Simulation summary

Formula & Space group & Case & Method & Remark & Result \\
\hline
clean ZrN(100) surface & - & ordered monolayer of the phosphonic acid C4H11O3P (R-PO(OH)2 → RPO3H* + ½ H2, R = butyl) & BEEF-vdW on rev-vdW-DF2 geometries & not checked against measurements; a small difference, which magnifies errors & differential reaction energy per molecule from 3.18 to 3.82 molecules/nm² (negative = favorable) -3.3 eV; differential reaction energy per molecule from 3.82 to 4.77 molecules/nm² (negative = favorable) -3.9 eV \\
reaction HCOOH* → CHOH* + O* on Ru(0001) precovered with 1.3 hfac per nm² & - & 1.59 nm² cell, hfac: hexafluoroacetylacetonate & harmonic transition-state theory on r2SCAN+rVV10//rev-vdW-DF2 & the same calculation in rev-vdW-DF2 missed its lab check on clean surfaces' barriers & log10 k_b (s⁻¹ per site, unit coverages) at 300 °C -2.0 \\
anatase titania & - & substitutional Ce impurity at the Ti site & HSE06 & this charge state isn't settled & nearest-neighbour distance d_NN of Ce (neighbour: O), charge +4 2.08 Å; distance of the Ce atom from the lattice site, charge +4 0.15 Å \\
C at the Σ13 (510)[001] symmetric tilt grain boundary in bcc W & - & one solute atom per 0.77 nm² & RPBE & the same calculation in r2SCAN missed its lab check & impurity segregation energy at the preferred site with respect to an interstitial position in bulk W (negative = exothermic) -2.76 eV \\
a C dangling bond (backed by three C) near the interface of SiO2 on diamond(111) & - & 0.9 Å into the diamond from interface 1 & r2SCAN & one site in one model; one charge is only metastable; the same calculation in HSE06 failed its lab check on Si and SiC & transition level above valence band of diamond (+1/0) -0.41 eV \\
fcc Cu Σ27(115)[1-10] symmetric tilt grain boundary with a solute H atom & - & one solute atom per 1.00 nm² & RPBE & the same calculation in r2SCAN missed its lab check & impurity segregation energy at the preferred site with respect to an interstitial position in bulk Cu (negative = exothermic) -0.10 eV \\
reaction SiHCl3* → SiCl3* + H* on Si-terminated tetragonal MoSi2(112) precovered with 3.6 (Cp) per nm² & - & 1.65 nm² cell & harmonic transition-state theory on r2SCAN+rVV10//rev-vdW-DF2 & the same calculation in rev-vdW-DF2 missed its lab check on clean surfaces' barriers; the barrier may be too high, as the path starts above the reactants' lowest state; the layer rearranges into a higher form than its reference, and a lower one may exist; the search may have missed a lower arrangement of the layer; the barrier may be too low, as DFT didn't follow the whole path; may be too fast, as any rise to the separated fragments isn't counted & decadic logarithm of the forward rate coefficient in s⁻¹ at 200 °C -7.1; decadic logarithm of the forward rate coefficient in s⁻¹ at 300 °C -3.7; decadic logarithm of the forward rate coefficient in s⁻¹ at 400 °C -1.3; log10 of the reactive uptake coefficient at 300 °C, excluding site blocking by the layer -16.9 \\
low-cristobalite SiO2(101) carrying 4.9 single (Q³) SiOH groups per 100 Å² & - & reaction O-SiHCl2* + NH3 → O-SiCl2(NH2)* + H2 (co-reactant's ligand exchange; following O-H* + SiHCl3 → O-SiHCl2* + HCl; the grafted Si is bonded to one O of the surface), 1.63 nm² cell & transition-state theory on RPBE//r2SCAN+rVV10 & r2SCAN+rVV10 missed its lab check on barriers & log_10 r for barrier crossing from the gas phase (r in s⁻¹ per unoccupied site, p = 1 Torr, T = 100 °C) -15.1; log_10 r for barrier crossing from the gas phase (r in s⁻¹ per unoccupied site, p = 1 Torr, T = 200 °C) -11.7; log_10 r for barrier crossing from the gas phase (r in s⁻¹ per unoccupied site, p = 1 Torr, T = 300 °C) -9.5; log_10 r for barrier crossing from the gas phase (r in s⁻¹ per unoccupied site, p = 1 Torr, T = 400 °C) -8.0 \\
additional barium atom in the amorphous La2O3 matrix & - & Fermi level at mid-gap & r2SCAN & not checked against measurements; a learned potential made the glass & thermodynamically stable charge state 2 e \\
alpha-germanium & - & Sn-S pair (Sn_Ge–S_Ge), net spin 1 μB at charge +1 and 0 μB at charge 0 & HSE06 & it has rearranged away from the named sites; such values missed their lab check & structural relaxation energy of the q = 0 state from the atomic positions of the q = +1 state 0.14 eV \\
zinc-blende cadmium telluride & F-43m & In-Cl pair (In_Cd–Cl_Te), charge 0, C3v symmetry & HSE06 at r2SCAN's lattice & - & average Cl–Cd bond length (3 bonds of the defect Cl, 64-site supercell, single k-point) 2.765 Å \\
gaseous SnCl(NMe2)2 & - & name: chlorobis(dimethylamido)tin & binary-encounter-Bethe (BEB) theory on G0W0 levels//ωB97X-D3(BJ) & this method missed its lab check & peak electron-impact total ionization cross section (TICS) 25.3 Å² \\
amorphous gallium-zinc oxide (5:1 Ga:Zn) & - & Ga atom (bonded to 5 O; 3.99 Å from the defect) at an O vacancy holding two H (charge 0; as two H on metals; the missing O was bonded to 2 Ga and 1 Zn; nearest metals Ga at 1.7 Å, Ga at 1.9 Å, Zn at 2.0 Å, Ga at 3.0 Å and Ga at 3.2 Å) & r2SCAN & such values missed their lab check; a learned potential made the glass; the sign means little, as η is near 1 & ⁷¹Ga quadrupole coupling constant (C_Q) -16.1 MHz; EFG asymmetry parameter η 1 \\
amorphous mixed oxide of indium, gallium and zinc in the atomic proportions 5:1:6 & - & O atom (bonded to 3 In; 2.86 Å from the defect) at interstitial H (charge -1; as H on metal; nearest metals Zn at 1.6 Å, In at 2.0 Å, In at 3.3 Å, In at 3.3 Å and Zn at 3.4 Å) & r2SCAN & such values missed their lab check; a learned potential made the glass; usually not the lowest form at this charge & ¹⁷O quadrupole coupling constant (C_Q) 5.34 MHz; EFG asymmetry parameter η 0.43 \\
zinc-blende GaAs & F-43m & Mn on Ga's site, charge 0, spin 2, about C3v symmetry, nucleus: As with 4 Ga at 2.45 to 2.46 Å, 6.2 Å from the atom with the most spin, mean of 3 alike & DD-PBE0 on HSE06 geometries & - & eQV_zz/h at the ⁷⁵As nucleus 6.57 MHz; site spin magnetisation (Voronoi-cell integration) -0.019 electrons \\
rhodium silicide (RhSi) & Pnma & Nb dissolved, rich limits set by the pure elements or spontaneous vacancies, ignoring other compounds & optB86b-vdW on r2SCAN geometries & the same calculation in r2SCAN missed its lab check; may not be converged with the cell's size; this route is in doubt & equilibrium activation energy Q for diffusion via Rh vacancies in the Rh-rich limit, measured from its lowest-energy site 6.21 eV; activation energy for Rh-vacancy-mediated diffusion at equilibrium under Si-rich conditions, referenced to the most stable site 3.53 eV \\
the reaction Cu(hfac)(cod)* → Cu(hfac)* + cod* on Al-terminated θ-CuAl2(001) precovered with 21.9 Cu per nm² & - & 1.83 nm² cell, cod: 1,5-cyclooctadiene, hfac: hexafluoroacetylacetonate & RPBE//rev-vdW-DF2 & the barrier may be far too high, as the path may not begin at the reactant's lowest pose; counts from the reactant's rearranged layer; the top may be too high, as its layer is in a higher form than the reactant's; the layer is metastable; only an estimate, as no saddle converged & E_TS − E(gas-phase reactant) 0.63 eV \\
chemisorbed atomic F layer on the Pd(111) surface & - & 5.0 F atoms/nm² & RPBE on rescaled rev-vdW-DF2 geometries & the same calculation in rev-vdW-DF2 missed its lab check on pure metals & reaction energy per F atom for HF(g) → F* + ½ H2(g), negative if exothermic 0.77 eV \\
gaseous Ti(CH2tBu)Cl3 & - & name: trichloro(neopentyl)titanium & binary-encounter-Bethe (BEB) theory on Hartree-Fock orbitals with an ωB97M-V threshold & not checked against measurements & electron-impact TICS at 70 eV 24.4 Å²; electron-impact TICS at 100 eV 23.8 Å²; electron-impact TICS at 200 eV 18.9 Å²; electron-impact TICS at 500 eV 11.1 Å²; electron-impact TICS at 1000 eV 6.71 Å² \\
gaseous Hf(CF3)Cl3 & - & name: trichloro(trifluoromethyl)hafnium & G0W0@ωB97X-D3(BJ)//ωB97X-D3(BJ) & not checked against measurements & ionisation energy of occupied level 7, counted from the highest, degenerate levels grouped 15.1 eV; ionisation energy of occupied level 8, counted from the highest, degenerate levels grouped 15.7 eV; ionisation energy of occupied level 9, counted from the highest, degenerate levels grouped 16.7 eV; ionisation energy of occupied level 10, counted from the highest, degenerate levels grouped 19.0 eV; ionisation energy of occupied level 11, counted from the highest, degenerate levels grouped 19.8 eV; ionisation energy of occupied level 12, counted from the highest, degenerate levels grouped 23.1 eV \\
wurtzite GaN & P63mc & Cd on Ga's site next to Zn on Ga's site, in its lowest form at each charge & HSE06 & not checked against measurements & relaxation volume ΔV_rel of the 0 charge state 10.1 Å³; biaxial strain coefficient of the formation energy, (001) plane, tensile strain positive, charge state q = 0 -122 meV/%; rate of change of the formation energy with uniaxial-stress tensile strain along [100], q = 0, lowest value over orientations -56 meV/%; maximum ∂E_form/∂ε over orientations, uniaxial tension along [100] with lateral relaxation, charge state 0 -26 meV/% \\
hafnon (hafnium orthosilicate) & - & Y-Si pair (Y_Hf–Si_Hf), charge 0, spin 1/2, about Cs symmetry, nucleus: O with 1 Si at 1.61 Å and 2 Hf at 2.12 to 2.27 Å, 2.7 Å from the atom with the most spin, mean of 2 alike & DD-PBE0 on HSE06 geometries & a lower, rearranged state exists; the sign means little, as η is near 1 & ¹⁷O quadrupole coupling constant 2.74 MHz \\
interstitial oxygen near the interfaces of SiO2 with the two polar faces of GaN & - & 0.2 Å into the GaN from interface 1, the Ga face, (0001), of GaN against SiO2, bonded to 4 Ga at charge +2, bonded to 3 Ga at charge -2, Fermi level at the VBM of GaN, against O2 molecules & r2SCAN & one site in one model; not checked against measurements & E_f (q = 0) 0.09 eV \\
etch reaction of GeH(OH)2-GeH3 with NH4⁺/HF2⁻ (germanium cluster model, Ge-Ge bond breaking, aqueous) & - & 3 further explicit waters, etchant at 1 mol/L, its parts already together, associative path & r2SCAN-D4/SMD//B3LYP-D4 & this method missed its lab check & relative Gibbs energy of the pre-reactive complex (25 °C, separated reactants as zero) 9.9 kJ mol⁻¹; ΔG_TS1 relative to the sum of the isolated reactants (Ge–F bond making, T = 25 °C) 40.6 kJ mol⁻¹; G_rel of the 1st intermediate (adduct, T = 25 °C, referenced to separated reactants) 35.4 kJ mol⁻¹; ΔG_TS2 (Ge-Ge breaking, T = 25 °C, relative to the free reactants) 127.5 kJ mol⁻¹; ΔG of the second intermediate vs. separated reactants (bond broken, new group bound to the center, 25 °C) 110.4 kJ mol⁻¹; relative Gibbs energy of the third transition state (hydrogen transfer, 25 °C, separated reactants = 0) 107.8 kJ mol⁻¹ \\